Computed values

Mo self-diffusion along the coincidence interface of Mo(110) with Ru(0001), 15:16 surface cells in registry, relative rotation 24.7°, ruthenium strained by 3% and 0.9% | GGA-PBEsol (remark: the same calculation in r2SCAN missed its lab check; an idealized interface; metastable, as the host can rebuild around the defect; may depend on the cell's width) | migration barrier of the Mo self-interstitial (along [-111]) 1.77 eV | migration barrier of the Mo self-interstitial (along [1-12]) 1.77 eV
Mo self-diffusion along the coincidence interface of Mo(110) with Ta-terminated WC-type TaN(0001), surface cell ratio 15:14, misorientation 0.4°, ε1 = 1.4% and ε2 = -0.7% in TaN | r²SCAN (remark: this method missed its lab check; an idealized interface; metastable, as the host can rebuild around the defect) | migration barrier of the Mo self-interstitial (along [-111]) 0.85 eV | migration barrier of the Mo self-interstitial (along [1-12]) 0.42 eV
Mo self-diffusion along the coincidence interface of Mo(110) with Ti(0001), matched at 15:14 surface cells, rotated by 0.4°, Ti strained by 1.4% and -0.6% | r²SCAN (remark: this method missed its lab check; an idealized interface; may depend on the cell's width; metastable, as the host can rebuild around the defect; the interface's composition is only metastable; not relaxed in its magnetic state) | migration barrier of the Mo self-interstitial (along [-111]) 6.75 eV | migration barrier of the Mo self-interstitial (along [1-12]) 6.31 eV